gas-phase ion-pair formation e⁻ + AlCpMe2 → AlMe2⁺ + Cp⁻ + e⁻; r2SCAN-D4//ωB97X-D3(BJ) (remark: not checked against measurements); thermochemical threshold energy at 0 K 7.80 eV
the gas-phase dissociation SiMe3(NHSiMe3) → SiMe3 + NHSiMe3; CCSD(T)//ωB97X-D3(BJ) (remark: not checked against measurements); bond dissociation energy at 0 K 5.01 eV
the aqueous cleavage of the Si-Si bond of SiH(OSiH3)(SiH3)-SiH3 (a cluster model of silicon's native oxide) by HF2⁻, 3 further explicit waters, etchant at 1 mol/L, associative path; LC-ωPBE-D3(BJ)/SMD//B3LYP-D4 (remark: this method missed its lab check; rough, as its top isn't a saddle); Gibbs energy barrier at 25 °C (largest rise from the reactants or any minimum reached first) 88.8 kJ/mol; log10 of the Eyring rate per bond in s⁻¹ (25 °C, 1 mol/L of etchant) -2.8
α-AlF3(01-12) carrying one AlF3 adspecies, reaction Al* + 3 F* + 3 CH4(g) → Al(CH3)3(g) + 3 HF(g) at the added Al atom (originally bonded to 5 F), in-plane supercell area: 1.92 nm2; rev-vdW-DF2//r2SCAN+rVV10 (remark: r2SCAN+rVV10 missed its lab check on which materials etch); overall reaction energy per atom removed 8.58 eV
InGaZnO4 (amorphous, low density, 5.53 g/cm³), In atom (with a share of the trapped electrons; neighbours O at 2.08, 2.16, 2.38 and 2.40 Å; nearest metal Ga at 2.76 Å; 1.81 Å from the defect) at an O vacancy (charge 0; the missing O was bonded to 2 In and 2 Ga; nearest metals Ga at 1.7 Å, In at 1.8 Å, In at 2.4 Å, Ga at 2.5 Å and In at 3.3 Å); r2SCAN ΔSCF (remark: not checked against measurements; a learned potential made the glass); core-level In 3d binding-energy shift (relative to its element's mean in the defect-free film) -0.33 eV
nitrogen–technetium neutral-atom pair in isolation, lowest state found, E(AB) − E(A) − E(B); scalar-relativistic Hartree-Fock (remark: not checked against measurements); interaction energy (0.15 Å apart) 9899.7 eV; interaction energy (0.2 Å apart) 5839.5 eV; interaction energy (0.25 Å apart) 3691.4 eV; interaction energy (0.3 Å apart) 2418.3 eV; interaction energy (0.35 Å apart) 1642.0 eV; interaction energy (0.4 Å apart) 1154.9 eV
amorphous HfO2 on amorphous SiO2, Si atom (bonded to 4 O at 1.59 to 1.63 Å; 3.3 Å from the defect's centre; 1.4 Å into the amorphous SiO2 from the interface) at Ti on Hf's site (charge -1; spin moment 1 μB; at the interface) in a stack; r2SCAN ΔSCF on HSE06 geometries (remark: atoms' shifts narrowly missed their lab check; one small model of the interface; the mean of any spin-split line; includes a wider rearrangement of the stack; the frozen core made Si's shifts 12% too large in test molecules); core-level Si 2p binding-energy shift (relative to the same atom without the defect) -0.17 eV
LiMgPdSb (No. 216), structure optimized with r2SCAN; PBEsol + Boltzmann transport with a constant mean free path (remark: the same calculation in r2SCAN missed its lab check; the lattice has imaginary phonons at 295 K in one or more functionals); ordinary weak-field Hall coefficient at 295 K (negative if electron-like) 1.55 ×10⁻¹⁰ m³/C
NiAl (nickel monoaluminide) (No. 221), (111) surface plane, 16.5 Å thick slab, stepped cleavage, 4.05 × 7.01 Å surface cell, Ni atom 1.33 Å below the topmost atom; r2SCAN; Bader charge -1.53 e; shortest Ni-Al distance 2.471 Å
H/Si(111) at a coverage of one H on every top-layer Si atom, etch step (*Si)Ge(OH)3 + HF(g) → *SiH + GeF(OH)3(g) (HF breaking the last Ge-Si back bond), lateral cell size: 1.15 nm²; RPBE//r2SCAN+rVV10 (remark: not checked against measurements); adsorption energy before reaction (negative if bound) -0.36 eV; reaction energy (from the separated reactants to the separated products) -0.36 eV; reaction energy (from the separated reactants to the adsorbed products, before desorption) -0.23 eV; desorption energy of the gaseous product -0.13 eV
isolated slab with 6 metal-atom layers built from bulk P42/nmc HfO2 in the (110) orientation, 1 O replaced with 1 NH per face per 26 Å² surface unit cell, indices based on a 3.6 × 3.6 × 5.2 Å unit cell; r2SCAN+rVV10 (remark: not checked against measurements; the film left that phase as it relaxed, and what it became depends on the search); excess energy per surface area (mean of both faces, relative to the crystal and free NH3 and H2O at 0 K) 2.350 J/m²; energy relative to the bulk monoclinic (P21/c) phase and free NH3 and H2O at 0 K 763.3 meV per cation
ZrN (zirconium nitride) (No. 225), migration of the silver interstitial; optB86b-vdW on r2SCAN geometries (remark: not checked against measurements); migration barrier (in all three dimensions) 1.42 eV; solution energy at the highest saddle (against bulk Ag) 11.59 eV; energy of the true interstitial above the lowest form, where it takes a host atom's site 0.93 eV; migration barrier as a true interstitial, never resting on a host atom's site 0.49 eV
intermediate in the aqueous cleavage of the Si-N bond of Si(OSiH3)3-NHSiH3 (a cluster model of silicon oxynitride) by acid hydrolysis with H3O⁺, 3 further explicit waters, etchant at 1 mol/L, associative path; at this point: adduct; B3LYP-D4/C-PCM; Si-N distance (bond to the leaving group) 1.968 Å
transition state of the gas-phase abstraction MoH2Cp2 + O → MoHCp2 + OH, triplet pathway; ωB97X-D3(BJ); Mo-H distance (breaking bond) 1.68 Å; Mo-H Mayer bond order (breaking bond) 0.70; O-H distance (forming bond) 1.58 Å; O-H Mayer bond order (forming bond) 0.18
rutile SnO2 (P42/mnm), Ga on Sn's site next to interstitial H, charge 0; r2SCAN (remark: such values missed their lab check, which had only other elements); initial-state Sn 3d binding-energy shift from the perfect crystal (mean over 2 atoms 3.1 Å from the defect's centre) 0.28 eV; initial-state Sn 3d binding-energy shift from the perfect crystal (one atom 3.3 Å from the defect's centre) -0.09 eV; initial-state Sn 3d binding-energy shift from the perfect crystal (one atom 3.9 Å from the defect's centre) 0.09 eV
Al(OEt)3 adsorbed on α-cristobalite SiO2(101) with 4.9 single silanols per nm², non-dissociative adsorption, θ = 0.61 nm⁻²; r2SCAN+rVV10; shortest bond from adsorbate Al to surface O 1.92 Å; shortest hydrogen bond (O-H···O, from the surface's H to the acceptor) 1.56 Å; largest change in Al-O bond length on adsorption 0.050 Å; largest change in C-O bond length on adsorption 0.018 Å